AgHg₂AlTe₄ (space group I4̄2m), Mg_Al, under the most favorable growth conditions for the defect by r²SCAN+rVV10 with HSE06 band edges → defect formation energy ΔHD,q (q = 0, EF = EV) 0.88 eV, defect formation energy ΔHD,q (q = -1, EF = EV) 0.91 eV
Ta₄C₃(101̄1) surface (space group R3m), top layer Ta, then C and C and, on the other side, top layer Ta, then C, Ta, Ta and C by r2SCAN → averaged surface energy E_surf 2.70 J m-2, isotropic part of the mean tensile surface stress 2.8 N/m
C₈H₅CoKO₅ (space group C2/c) by HSE06 → calculated monolayer band gap 3.31 eV
rock-salt LiH, Liᵢ, under the most favorable growth conditions for the defect by r²SCAN with HSE06 band edges → defect formation energy ΔHD,q (q = +1, EF = EV) -1.17 eV, defect formation energy ΔHD,q (q = 0, EF = EV) 2.78 eV
SrMoN₃ (space group P1), O_N, 1a site at x = 0.06, y = 0.11, z = 0.42, in equilibrium with the competing phases the host would decompose into by r²SCAN with HSE06 band edges (remark: further charges may be stable) → defect formation energy ΔHD,q (q = +1, EF = EV) -1.01 eV, defect formation energy ΔHD,q (q = -1, EF = EV) 1.45 eV
ordered Zr₀.₇₅Ti₀.₂₅N(011̄8) surface (space group R3̄m), top layer Zr₃TiN₄, then Zr₃TiN₄ by r2SCAN → surface energy 1.51 J m-2
BaSnS3 (space group Pnma), interstitial Sn, in the growth that favours it most by r²SCAN+rVV10 with HSE06 band edges (remark: further charges may be stable) → defect formation energy ΔHD,q (q = +4, EF = EV) -0.84 eV, defect formation energy ΔHD,q (q = +3, EF = EV) -0.39 eV, defect formation energy ΔHD,q (q = +2, EF = EV) -0.02 eV, defect formation energy ΔHD,q (q = +1, EF = EV) 1.22 eV, defect formation energy ΔHD,q (q = 0, EF = EV) 2.08 eV
YHf₂Sn(010) surface (space group Cmcm), top layer Y, then Sn by r2SCAN → surface energy 0.80 J m-2